BaSn2Zn (Cmcm), (010) facet, top layer half a layer of Ba, then Sn by DFT (r2SCAN) → vacuum work function 2.57 eV
B4Fe2Mo (Immm), (011) facet, top layer Mo, then Fe by DFT (r2SCAN) → vacuum work function 4.11 eV
Bi3Ca5O12 (P-62m), (11-20) facet, top layer 2 O, then 2 Ca by DFT (r2SCAN) → vacuum work function 4.77 eV
Ti3W (Fm-3m), (111) surface, ending in Ti over W by DFT (r2SCAN) → vacuum work function 3.60 eV